DFT results

Hf2Ge (I4/mcm), Sc substituting for Hf, 1 in 16
functional: rev-vdW-DF2
electronic density of states near the Fermi level (within about 0.4 eV): 0.486 states/eV per atom